Computed values

With rev-vdW-DF2, we obtain for an ordered monolayer of the silanetriol C8H20O3Si (O-H* + R-Si(OH)3 → O-Si(OH)2R* + H2O, R = octyl) on Si(111), with one OH on each top Si atom (3.91 molecules per nm², 2 per cell) (remark: this kind of calculation missed its lab check; such tilts were far too large; the silanes aren't cross-linked) a mean tilt of the tails from the surface normal of 43 degrees.
Calculations on a recoiling W atom in WS2 (2H polytype, bonded to 6 S, 150-atom cell at 0 K, at r2SCAN+rVV10's lattice, kicked about 3° off [-1010], 38° from pointing at a bonded neighbour, on a line that passes 1.5 Å from the S atom 1.9 Å ahead, one trajectory after a recoil of 32.6 eV) with r²SCAN molecular dynamics (remark: may be off, as a trajectory didn't conserve energy well) yield a distance of the struck atom from its site (at 1060.04 fs) of 3.39 Å.
With r²SCAN+rVV10//rev-vdW-DF2, we obtain for the reaction Al(C2H5)3Cl* → Al(C2H5)3* + Cl* on Al/Cu-terminated θ-CuAl2(101) (remark: this method puts whole depositions too far uphill) a reaction energy (each species adsorbed separately) of -0.55 eV.
With DFT (r2SCAN), we obtain for Pd migration by the vacancy mechanism in MoC (P-6m2) (on Mo's site, paired with a vacancy of Mo) (remark: this method missed its lab check) an activation energy of diffusion at a fixed vacancy concentration of 2.38 eV.
Calculations on H3O⁺-mediated Si–C bond hydrolysis in Si(OH)3–CH3 (low-k SiCOH cluster model) in aqueous solution (4 additional explicit water molecules, 1 M etchant, dissociative pathway) with B3LYP-D4/C-PCM (remark: this method missed its lab check; a structure keeps a stray imaginary mode; probably too high, as the hydronium must stay beside the bond) yield a Gibbs energy rise at 25 °C (between the two points that set ωB97M-V's barrier) of 162.9 kJ/mol.
With hybrid DFT (HSE06), we obtain for a C–C defect pair (C_Al–C_O) in α-Al2O3 (R-3c) (charge 0, spin 1/2, about C1 symmetry, nucleus: O with 4 Al at 1.83 to 2.00 Å, 2.6 Å from the atom with the most spin) an isotropic ¹⁷O hyperfine coupling a of -30.7 MHz, an axial ¹⁷O hyperfine coupling b (A∥ = a + 2b) of -9.03 MHz, a quadrupole coupling eQVzz/h of ¹⁷O of 2.34 MHz, a field-gradient asymmetry η of 0.54, a net spin on the atom (in its Voronoi cell) of 0.055 electrons and a net s spin on the atom (in its PAW sphere) of 0.004 electrons.
Calculations on a C atom (bonded to H, 2 C and Pt) of intact adsorbed Pt(MeCp)Me3 on amorphous InGaZnO4 with 6.9 OH per nm² (coverage 0.86 per nm²) with r²SCAN+rVV10 (remark: one small patch, and a learned potential made the glass; the surface is metastable, as it has a lower form; partly dissociated, with a bond stretched by over 18%; a bond of the surface opens) yield a bond length C-H of 1.08 Å, a shortest bond length C-C of 1.41 Å, a longest bond length C-C of 1.45 Å, a bond length C-Pt of 2.43 Å and a height above the adsorbate-free surface's top heavy atom of 2.5 Å.
Calculations on the gas-phase dissociative ionization e⁻ + TeMe(OtBu) → TeMe⁺ + OtBu + 2 e⁻ with PBE0-D3(BJ)//ωB97X-D3(BJ) (remark: not checked against measurements) yield a thermochemical threshold energy at 0 K of 10.41 eV.
With transition-state theory on r²SCAN+rVV10, we obtain for the reaction Ge-Ge + HCl → Ge-Cl + H-Ge of one molecule with one Ge-Ge bond in amorphous GeSe (at one 2.58 Å bond picked for a low transition state, with the attacked Ge bonded to 3 Se and 1 Ge, and the leaving Ge to 1 Se and 2 Ge at angles of 93° and 97° to the bond) (remark: not checked against measurements; a learned potential made the glass; the attacked bond doesn't fully break; no tunnelling or back reaction) a log10 of the prefactor in s⁻¹ (including the zero-point term, 25 °C) of 13.3, a log10 of the rate constant in s⁻¹ (once the molecule is beside the bond, 400 °C) of 9.2, a log10 of the rate per bond in s⁻¹ (in equilibrium with the gas at 1 bar, 400 °C) of -0.7, a log10 of the prefactor in s⁻¹ (including the zero-point term, 400 °C) of 13.1, a log10 of the rate constant in s⁻¹ (once the molecule is beside the bond, 900 °C) of 10.8 and a log10 of the rate per bond in s⁻¹ (in equilibrium with the gas at 1 bar, 900 °C) of 2.1.
With RPBE//rev-vdW-DF2, we obtain for cleavage of WO2Cl2* into WO2Cl* + Cl* on a tetragonal WSi2(112) slab terminated by Si and pre-covered by 4.0 N(CH3)2 per nm² (cell cross-section 1.24 nm^2) (remark: the saddle has no imaginary mode on a rigid slab; the surface itself rearranges; the layer rearranges into a higher form than its reference, and a lower one may exist) an energy of the transition state less that on the clean surface, both relative to the gas of 2.99 eV.
With PBEsol on HSE06 geometries, we obtain for a Ca–W defect pair (Ca_Hf–W_Hf) in m-HfO2 (charge -2, spin 1, about C1 symmetry, nucleus: Hf with 7 O at 2.04 to 2.24 Å, 3.4 Å from the atom with the most spin) (remark: hardly checked against measurements for such a metal; the isotropic part lacks core polarization) an isotropic ¹⁷⁷Hf hyperfine coupling a of 9.65 MHz and an axial ¹⁷⁷Hf hyperfine coupling b (A∥ = a + 2b) of 0.27 MHz.
With LAK on r²SCAN geometries, we obtain for α-Ga2O3:Cl (R-3c) with Cl_O on 2.08% of O sites, 1.3×10²¹ cm⁻³ (periodic neutral impurities, r2SCAN lattice of the undoped host, spin-orbit coupling neglected) (remark: the same calculation in HSE06 missed its lab check) a calculated change in the band gap on doping (between the host-like band edges) of 0.039 eV.
Calculations on the fourth transition state in the aqueous cleavage of the Si-N bond of SiF3-N(CH3)SiH3 (a cluster model of SiCN) by water (helped by H3PO4) (3 further explicit waters, etchant at 1 mol/L, associative path; at this point: Si-O breaks and H transfer) with B3LYP-D4/C-PCM yield a Si-N distance (bond to the leaving group) of 1.958 Å and a magnitude of the imaginary frequency of 58 cm-1.
With ωB97M-V/SMD//B3LYP-D4, we obtain for the first transition state in the aqueous oxidation of the Si-H bond of Si(SiH3)3-H (a cluster model of silicon) by HO2⁻ (1 further explicit water, etchant at 1 mol/L, multistep oxidation; at this point: Si-O forms) a Si-H Wiberg bond order (bond to the leaving group) of 0.82, an intrinsic atomic orbital charge on the central Si of 0.14 e, an intrinsic atomic orbital charge on the leaving H of -0.23 e and a Si-O Wiberg bond order (forming bond) of 0.19.
With hybrid DFT (HSE06), we obtain for N substituting for O near the SiO2/GaN interfaces on both polar faces (interface 1, GaN (0001) (Ga face)/amorphous SiO2, d = 0.7 Å into the SiO2, site bonded to 2 Ga + 1 Si atoms) (remark: one site in one model) a net spin moment (charge state +1) of 0.00 μB, a length of the N atom's shortest bond, to N (charge state +1) of 1.643 Å and an intrinsic atomic orbital (IAO) charge of the N atom (charge state +1) of -0.65 e.
With RPBE on rescaled r²SCAN geometries, we obtain for a free-standing 1.28 nm thick (100) film of NiSi (Pnma) (20 atomic layers, both faces Si-terminated and cut 0.87 Å above the next Ni layer, with 5.4 N atoms/nm² adsorbed in an ordered layer on the top face) (remark: this method missed its lab check on elements' work functions; partly reconstructed from the ideal cut) a work function (mean of the top and bottom faces) of 4.92 eV.
Calculations on a Be atom occupying a Cd lattice site (Be_Cd) in cubic CdTe with hybrid DFT (HSE06) yield a distance from the Be atom to its nearest neighbour, Te (charge 0) of 2.52 Å and a displacement of the Be atom from the lattice site (charge 0) of 0.06 Å.
With r²SCAN on HSE06 geometries, we obtain for a C–H defect pair (C_N–H_i) in zinc-blende BN (charge -1, spin 1/2, about Cs symmetry, nucleus: N with 4 B at 1.54 to 1.58 Å, 3.65 Å from the atom with the most spin) (remark: this charge is never the stable one; in a test radical the isotropic part was over 25% off the all-electron value) an isotropic ¹⁴N hyperfine coupling a of 18.2 MHz and an axial ¹⁴N hyperfine coupling b (A∥ = a + 2b) of 0.63 MHz.
Calculations on a Pd atom occupying a Ga lattice site (Pd_Ga) in zinc-blende GaP (minimum-energy configuration at every charge state) with DFT (r2SCAN) (remark: not checked against measurements) yield a relaxation volume (charge -2, Fermi level at the valence band top) of -0.6 Å³, a relaxation volume (charge -2, Fermi level at the conduction band bottom) of 5.5 Å³, a slope of the formation energy with tensile biaxial strain in the (001) plane (charge -2, Fermi level at the valence band top) of 4 meV/%, a slope of the formation energy with tensile strain under uniaxial stress along [110] (charge -2, Fermi level at the valence band top, minimum over orientations) of -23 meV/% and a slope of the formation energy with tensile strain under uniaxial stress along [110] (charge -2, Fermi level at the valence band top, maximum over orientations) of 26 meV/%.
With r²SCAN molecular dynamics, we obtain for one impact of a neutral 25 eV Xe atom on Si-CH3-capped amorphous SiO2 with 4.1 groups per nm² (normal incidence, aimed 0.1 Å from the highest Si atom, on a line passing 1.28 Å from H 1.7 Å above the top and 1.40 Å from C 0.8 Å above the top, slab at 0 K, depth measured below the host's highest atom, negative above it) (remark: the total energy wasn't well conserved; one trajectory, not a mean; a learned potential made the glass) a gain in potential energy (at 64.3 fs) of 10.35 eV, a gain in potential energy (at 74.8 fs) of 11.97 eV, a gain in potential energy (at 155.8 fs) of 14.92 eV, a gain in potential energy (at 236.5 fs) of 13.27 eV, a gain in potential energy (at 357.6 fs) of 7.20 eV and a gain in potential energy (at 438.6 fs) of 5.97 eV.
Calculations on an O atom (bonded to 1 In, 1 Ga and 1 Zn; to 2 In and 1 Ga without the defect; 3.21 Å from the defect) at interstitial H (charge -1; as a hydroxyl; nearest metals Zn at 2.4 Å, In at 2.7 Å, In at 2.8 Å, In at 2.8 Å and Ga at 3.4 Å) in amorphous mixed oxide of indium, gallium and zinc in the atomic proportions 4:2:3 with HSE06 on r²SCAN geometries (remark: such values missed their lab check; a learned potential made the glass; it may ionize in a larger cell; metals trap two of the electrons, and in HSE06 such forms are almost never as stable as charge +1; includes a lasting rearrangement of the glass; the sign means little, as η is near 1) yield a quadrupole coupling C_Q of ¹⁷O of 4.22 MHz.
With r²SCAN+rVV10//rev-vdW-DF2, we obtain for AlH(CH3)2 on the Al-precovered (15.8 atoms nm⁻²), Al/Rh-terminated RhAl(110) surface (cell cross-section 1.01 nm^2) (remark: the same calculation in rev-vdW-DF2 missed its lab check on clean surfaces; a bond is so stretched that an adsorbate may be little more than its pieces; the clean surface was searched harder than the layer) a change in adsorption energy from the clean surface (positive if weaker) of 1.18 eV.
Calculations on an In atom (bonded to 6 O; 3.95 Å from the defect) at an O vacancy (charge 0; the missing O was bonded to 2 In and 1 Ga; nearest metals In at 1.4 Å, Ga at 1.8 Å, In at 2.9 Å, In at 3.3 Å and Zn at 3.5 Å) in amorphous mixed oxide of indium, gallium and zinc in the atomic proportions 3:1:1 with HSE06 on r²SCAN geometries (remark: such values missed their lab check, which had only other elements; a learned potential made the glass; includes a lasting rearrangement of the glass) yield a quadrupole coupling C_Q of ¹¹⁵In of 144 MHz.
Calculations on a Te atom occupying a Sb lattice site (Te_Sb) in ordered AlSb0.75As0.25 (P-43m) (alloy with ordered site occupancies) with hybrid DFT (HSE06) (remark: this method missed its lab check) yield a highest stable charge of 1 e and a lowest stable charge of 0.00 e.
Calculations on the surface step SiH3N(CH3)2* → N(CH3)2* + SiH3* on Si-terminated C54-TiSi2(111) with a preadsorbed I coverage of 5.9 nm⁻² (cell cross-section 1.36 nm^2) with rev-vdW-DF2 (remark: this method missed its lab check on clean surfaces' barriers; the layer has a lower arrangement that the search missed; the surface itself rearranges; any barrier to entering the layer is left out) yield an energy of the transition state relative to the gas-phase reactant of 0.05 eV.
Calculations on the etch step *TaCl2 + *Cl → TaCl3(g) (the Ta is an adatom, and takes Cl from the terrace) on Ta(110) with a terrace Cl density of 0.8 per nm² (1.23 nm^2 surface supercell) with RPBE//r²SCAN+rVV10 (remark: not checked against measurements; a higher saddle may lie on the way; a structure isn't fully relaxed; its electronic state is in doubt; the saddle may be that of another motion) yield a reverse barrier (from the adsorbed products) of 0.14 eV.
Calculations on an O atom (bonded to 1 Ga and 3 Zn; 3.46 Å from the defect) at an O vacancy holding one H (charge +1; as H on metal; the missing O was bonded to 2 Ga and 2 Zn; nearest metals Zn at 1.8 Å, Ga at 1.9 Å, Ga at 2.4 Å, Zn at 2.4 Å and Ga at 3.5 Å) in amorphous mixed oxide of indium, gallium and zinc in the atomic proportions 1:3:6 with DFT (r2SCAN) (remark: not checked against measurements; a learned potential made the glass; without the cell's charged background, about 0.2 eV higher per unit of positive charge; with the core hole its sign may differ) yield an initial-state O 1s binding-energy shift (relative to its element's mean in the defect-free film) of -0.17 eV and an initial-state O 1s binding-energy shift (relative to the same atom without the defect) of -0.28 eV.
Calculations on an Ir atom occupying a Zn lattice site (Ir_Zn) in ordered ZnSe0.25S0.75 (P-43m) (alloy with ordered site occupancies) with DFT (r2SCAN) (remark: the spin is unsure) yield a local moment on the Ir atom (charge -1, in its PAW sphere) of 1.22 μB and a local moment on the Ir atom (charge -2, in its PAW sphere) of 0.66 μB.
With optB88-vdW//rev-vdW-DF2, we obtain for the reaction 1/2 W(s) + HI(g) → 1/2 WI2(s) + 1/2 H2(g) (remark: not checked against measurements) an electronic reaction energy of -0.75 eV, a reaction free energy with each gas at 1 bar (200 °C) of -0.27 eV, a reaction free energy with each gas at 1 bar (300 °C) of -0.18 eV and a reaction free energy with each gas at 1 bar (400 °C) of -0.09 eV.
Calculations on the etch step (*Ge)GeF3 + H(g) → *Ge• + GeHF3(g) (H• breaking the last Ge-Ge back bond; once the site has reacted with 2 F2) on Ge(110) with one F on each top Ge atom (1.36 nm^2 surface supercell) with rev-vdW-DF2//r²SCAN+rVV10 (remark: r2SCAN+rVV10 missed its lab check on barriers; a barrierless path may exist; other bonds change too; semilocal DFT tends to lower or remove radicals' barriers) yield a reverse barrier (from the adsorbed products) of 2.71 eV and an overall barrier (largest rise from any state to a later one, desorption included) of 0.47 eV.
With hybrid DFT (HSE06), we obtain for P42/nmc Hf0.5Zr0.5O2 containing 6.25 cation% La, 6.25 cation% Gd and compensating vacancies on 3.12% of O sites (zero external stress, random alloy modelled by one Hf14Zr14La2Gd2O62 SQS) (remark: not checked against measurements; the tetragonal cell is distorted, and is tetragonal only on average) a shortest edge of the pseudocubic cell of 5.133 Å, a middle edge of the pseudocubic cell of 5.136 Å and a longest edge of the pseudocubic cell of 5.206 Å.
With hybrid DFT (HSE06), we obtain for a Ga vacancy near the In0.5Ga0.5As(110)/Al2O3 interface (1.0 Å into the In0.5Ga0.5As from interface 1, the upper (110) face of In0.5Ga0.5As against Al2O3, at a site bonded to 3 As + 1 O, Fermi level at the VBM of In0.5Ga0.5As, against α-Ga) (remark: one site in one model; includes a wider rearrangement of the stack; not converged with the cell's size; a hybrid's energy for a metal is a doubtful reference; not checked against measurements) a formation energy (charge -1) of 2.19 eV.